DFT results

| compound | system | theory | remark | ground-state q_Bader(N) [e] | Bader charge of N with the core hole (hole charge included) [e] | adsorbate's uptake of Bader electrons in response to core ionisation (overstates the charge transfer) |
|---|---|---|---|---|---|---|
| β-Si3N4(0001) surface with 6.0 NH2 and 6.0 NH groups per nm² | N atom (in C4H15HfN4; bonded to 2 H and N; accepting an H bond from N) of the adsorbed product of the step N-Hf(NMe2)3* + N2H4 → N-Hf(NMe2)2(NHNH2)* + HNMe2 (earlier: Hf(NMe2)4 binds at N-H and loses NMe2 as HNMe2), coverage 0.67 per nm² | r2SCAN on r2SCAN+rVV10 geometries | the product may have lower forms | -0.80 | -0.94 | 0.15 |